Calculated properties

vacant oxygen site near the boundary between amorphous SiO₂ and the (2̄01) face of β-phase Ga₂O₃, β-Ga₂O₃ side of interface 1, 2.9 Å deep, site bound to 4 Ga atoms by TASK (remark: one site in one model; shallow levels aren't counted) => preferred charge state for Fermi level at VBM (β-Ga₂O₃) 2 e, ground-state charge q at the n-type limit (E_F = CBM) of β-Ga₂O₃ -2 e